Computed values

α-PtO2 [P-3m1] by HSE06 => calculated minimum direct band gap 3.61 eV
Cs2Be2(SO4)3 [Cm, #8] by r2SCAN => calculated minimum direct band gap 5.45 eV
Cs2HgSnS4 [Fddd] by PBE => calculated minimum direct band gap 2.17 eV
LuBiO4 [I4_1/a, #88] by HSE06+D3 => calculated minimum direct band gap 2.60 eV, density ρ 10.02 g/cm3, decomposition energy ΔEd (compound minus competing phases) 7 meV/atom